Computed values

When Ba3WO6 in R-3 is calculated with r2SCAN, the ω_max is 769 cm-1, the first moment of the normalized phonon density of states is 278 cm-1, the Debye characteristic temperature from the first moment of the phonon spectrum is 533 K, the widest gap in the phonon density of states is 110 cm-1, the zero-point vibrational energy is 51.7 meV atom⁻¹ and the specific heat at constant volume at 298 K is 0.300 J/(g K). When Pt2GaCrO8 in Cmmm is calculated with r2SCAN (remark: may be too low, without LO-TO splitting), the ω_max is 763 cm-1. We ran r2SCAN on B2 ZrRu in Pm-3m and found that its ω_max is 282 cm-1, its first moment of the normalized phonon density of states is 173 cm-1, its Debye characteristic temperature from the first moment of the phonon spectrum is 331 K, its widest gap in the phonon density of states is 0 cm-1, its zero-point vibrational energy is 32.1 meV atom⁻¹ and its specific heat at constant volume at 298 K is 0.244 J/(g K). When CuZnRhO4 in Imma is calculated with r2SCAN (remark: may be too low, without LO-TO splitting), the ω_max is 645 cm-1. When huntite-type LaFe3(BO3)4 is calculated with r2SCAN+U, the ω_max is 1406 cm-1, the highest longitudinal-optic mode frequency at the Brillouin zone centre is 1400 cm-1, the first moment of the normalized phonon density of states is 519 cm-1, the Debye characteristic temperature from the first moment of the phonon spectrum is 995 K, the widest gap in the phonon density of states is 182 cm-1 and the zero-point vibrational energy is 96.4 meV atom⁻¹. When TiFeSb in F-43m is calculated with r2SCAN, the ω_max is 261 cm-1, the first moment of the normalized phonon density of states is 184 cm-1, the Debye characteristic temperature from the first moment of the phonon spectrum is 353 K, the widest gap in the phonon density of states is 25 cm-1, the zero-point vibrational energy is 34.2 meV atom⁻¹ and the specific heat at constant volume at 298 K is 0.309 J/(g K). We ran r2SCAN+rVV10 on C24H20BCs in I-42m and found that its ω_max is 3165 cm-1, its first moment of the normalized phonon density of states is 1170 cm-1, its Debye characteristic temperature from the first moment of the phonon spectrum is 2244 K, its widest gap in the phonon density of states is 1517 cm-1, its zero-point vibrational energy is 217.5 meV atom⁻¹ and its specific heat at constant volume at 298 K is 0.857 J/(g K). We ran r2SCAN on MgInGaF6 in P312 and found that its ω_max is 560 cm-1, its highest longitudinal-optic mode frequency at the Brillouin zone centre is 559 cm-1, its first moment of the normalized phonon density of states is 270 cm-1, its Debye characteristic temperature from the first moment of the phonon spectrum is 518 K, its widest gap in the phonon density of states is 27 cm-1 and its zero-point vibrational energy is 50.2 meV atom⁻¹. When α-CaCr2O4 is calculated with r2SCAN+U, the ω_max is 693 cm-1, the highest longitudinal-optic mode frequency at the Brillouin zone centre is 688 cm-1, the first moment of the normalized phonon density of states is 393 cm-1, the Debye characteristic temperature from the first moment of the phonon spectrum is 754 K, the widest gap in the phonon density of states is 0 cm-1 and the zero-point vibrational energy is 73.1 meV atom⁻¹. We ran r2SCAN on CaTa2O6 in C2/m and found that its ω_max is 890 cm-1, its highest longitudinal-optic mode frequency at the Brillouin zone centre is 890 cm-1, its first moment of the normalized phonon density of states is 370 cm-1, its Debye characteristic temperature from the first moment of the phonon spectrum is 710 K, its widest gap in the phonon density of states is 0 cm-1 and its zero-point vibrational energy is 68.8 meV atom⁻¹. When Ge3Sb4O12 in I-43d is calculated with r2SCAN, the ω_max is 858 cm-1, the highest longitudinal-optic mode frequency at the Brillouin zone centre is 857 cm-1, the first moment of the normalized phonon density of states is 354 cm-1, the Debye characteristic temperature from the first moment of the phonon spectrum is 679 K, the widest gap in the phonon density of states is 257 cm-1 and the zero-point vibrational energy is 65.8 meV atom⁻¹. We ran r2SCAN on Mg2ZnN2 in C2/m and found that its ω_max is 731 cm-1, its highest longitudinal-optic mode frequency at the Brillouin zone centre is 731 cm-1, its first moment of the normalized phonon density of states is 360 cm-1, its Debye characteristic temperature from the first moment of the phonon spectrum is 690 K, its widest gap in the phonon density of states is 0 cm-1 and its zero-point vibrational energy is 66.9 meV atom⁻¹. We ran r2SCAN on δ-Ni2Al3 and found that its ω_max is 404 cm-1, its first moment of the normalized phonon density of states is 257 cm-1, its Debye characteristic temperature from the first moment of the phonon spectrum is 493 K, its widest gap in the phonon density of states is 0 cm-1, its zero-point vibrational energy is 47.8 meV atom⁻¹ and its specific heat at constant volume at 298 K is 0.549 J/(g K). When Ba2HfZrN4 in P4mm is calculated with r2SCAN, the ω_max is 751 cm-1, the highest longitudinal-optic mode frequency at the Brillouin zone centre is 746 cm-1, the first moment of the normalized phonon density of states is 287 cm-1, the Debye characteristic temperature from the first moment of the phonon spectrum is 551 K, the widest gap in the phonon density of states is 0 cm-1 and the zero-point vibrational energy is 53.4 meV atom⁻¹. We ran r2SCAN on CuFeCr4Se4S4 in F-43m (remark: may be too low, without LO-TO splitting) and found that its ω_max is 354 cm-1. We ran r2SCAN+U on NiBO3 in R-3c (remark: has imaginary modes; may be too low, without LO-TO splitting) and found that its ω_max is 1226 cm-1. When LaCo2As2 in I4/mmm is calculated with r2SCAN, the ω_max is 272 cm-1, the first moment of the normalized phonon density of states is 167 cm-1, the Debye characteristic temperature from the first moment of the phonon spectrum is 320 K, the widest gap in the phonon density of states is 0 cm-1, the zero-point vibrational energy is 31.0 meV atom⁻¹ and the specific heat at constant volume at 298 K is 0.288 J/(g K). We ran r2SCAN+rVV10 on Tl2PaBr6 in P21/c and found that its ω_max is 205 cm-1, its highest longitudinal-optic mode frequency at the Brillouin zone centre is 205 cm-1, its first moment of the normalized phonon density of states is 81 cm-1, its Debye characteristic temperature from the first moment of the phonon spectrum is 156 K, its widest gap in the phonon density of states is 57 cm-1 and its zero-point vibrational energy is 15.1 meV atom⁻¹. When D019 MoIr3 is calculated with r2SCAN, the ω_max is 256 cm-1, the first moment of the normalized phonon density of states is 166 cm-1, the Debye characteristic temperature from the first moment of the phonon spectrum is 318 K, the widest gap in the phonon density of states is 0 cm-1, the zero-point vibrational energy is 30.8 meV atom⁻¹ and the specific heat at constant volume at 298 K is 0.140 J/(g K). When BaInGaF6 in P3m1 is calculated with r2SCAN, the ω_max is 527 cm-1, the highest longitudinal-optic mode frequency at the Brillouin zone centre is 524 cm-1, the first moment of the normalized phonon density of states is 219 cm-1, the Debye characteristic temperature from the first moment of the phonon spectrum is 420 K, the widest gap in the phonon density of states is 42 cm-1 and the zero-point vibrational energy is 40.8 meV atom⁻¹. We ran r2SCAN on CsC10 in Im-3 and found that its ω_max is 1512 cm-1. When MgMo2O7 in P21/c is calculated with r2SCAN, the ω_max is 1032 cm-1, the highest longitudinal-optic mode frequency at the Brillouin zone centre is 1032 cm-1, the first moment of the normalized phonon density of states is 399 cm-1, the Debye characteristic temperature from the first moment of the phonon spectrum is 765 K, the widest gap in the phonon density of states is 300 cm-1 and the zero-point vibrational energy is 74.1 meV atom⁻¹. We ran r2SCAN+U on CaMo2O4 in Pmmn and found that its ω_max is 621 cm-1, its highest longitudinal-optic mode frequency at the Brillouin zone centre is 620 cm-1, its first moment of the normalized phonon density of states is 342 cm-1, its Debye characteristic temperature from the first moment of the phonon spectrum is 655 K, its widest gap in the phonon density of states is 13 cm-1 and its zero-point vibrational energy is 63.5 meV atom⁻¹. When InGeAsS in P3m1 is calculated with r2SCAN+rVV10, the ω_max is 323 cm-1, the highest longitudinal-optic mode frequency at the Brillouin zone centre is 301 cm-1, the first moment of the normalized phonon density of states is 179 cm-1, the Debye characteristic temperature from the first moment of the phonon spectrum is 343 K, the widest gap in the phonon density of states is 63 cm-1 and the zero-point vibrational energy is 33.2 meV atom⁻¹. We ran r2SCAN on PtScTaO6 in P42nm and found that its ω_max is 830 cm-1, its first moment of the normalized phonon density of states is 385 cm-1, its Debye characteristic temperature from the first moment of the phonon spectrum is 739 K, its widest gap in the phonon density of states is 26 cm-1, its zero-point vibrational energy is 71.7 meV atom⁻¹ and its specific heat at constant volume at 298 K is 0.320 J/(g K). We ran r2SCAN on Ag3In2(PO4)3 in C2/c and found that its ω_max is 1151 cm-1, its highest longitudinal-optic mode frequency at the Brillouin zone centre is 1150 cm-1, its first moment of the normalized phonon density of states is 418 cm-1, its Debye characteristic temperature from the first moment of the phonon spectrum is 801 K, its widest gap in the phonon density of states is 319 cm-1 and its zero-point vibrational energy is 77.7 meV atom⁻¹. When LiVO2 in C2/m is calculated with r2SCAN+U, the ω_max is 677 cm-1, the highest longitudinal-optic mode frequency at the Brillouin zone centre is 677 cm-1, the first moment of the normalized phonon density of states is 374 cm-1, the Debye characteristic temperature from the first moment of the phonon spectrum is 718 K, the widest gap in the phonon density of states is 0 cm-1 and the zero-point vibrational energy is 69.6 meV atom⁻¹. When Bi2AlCrO6 in R3 is calculated with r2SCAN+U, the ω_max is 721 cm-1, the first moment of the normalized phonon density of states is 341 cm-1, the Debye characteristic temperature from the first moment of the phonon spectrum is 654 K, the widest gap in the phonon density of states is 46 cm-1, the zero-point vibrational energy is 63.4 meV atom⁻¹ and the specific heat at constant volume at 298 K is 0.328 J/(g K). We ran r2SCAN on Ca6Sn2NH in Fm-3m and found that its ω_max is 750 cm-1, its highest longitudinal-optic mode frequency at the Brillouin zone centre is 750 cm-1, its first moment of the normalized phonon density of states is 235 cm-1, its Debye characteristic temperature from the first moment of the phonon spectrum is 451 K, its widest gap in the phonon density of states is 269 cm-1 and its zero-point vibrational energy is 43.7 meV atom⁻¹. We ran r2SCAN on Nb2RuB2 in P4/mnc and found that its ω_max is 620 cm-1, its first moment of the normalized phonon density of states is 329 cm-1, its Debye characteristic temperature from the first moment of the phonon spectrum is 631 K, its widest gap in the phonon density of states is 161 cm-1, its zero-point vibrational energy is 61.2 meV atom⁻¹ and its specific heat at constant volume at 298 K is 0.321 J/(g K). We ran r2SCAN on ZrTi2O6 in Cm and found that its ω_max is 876 cm-1, its highest longitudinal-optic mode frequency at the Brillouin zone centre is 876 cm-1, its first moment of the normalized phonon density of states is 385 cm-1, its Debye characteristic temperature from the first moment of the phonon spectrum is 739 K, its widest gap in the phonon density of states is 0 cm-1 and its zero-point vibrational energy is 71.7 meV atom⁻¹. We ran r2SCAN on La3Ga5O12 in Ia-3d and found that its ω_max is 698 cm-1, its first moment of the normalized phonon density of states is 339 cm-1, its Debye characteristic temperature from the first moment of the phonon spectrum is 650 K, its widest gap in the phonon density of states is 0 cm-1, its zero-point vibrational energy is 63.0 meV atom⁻¹ and its specific heat at constant volume at 298 K is 0.409 J/(g K).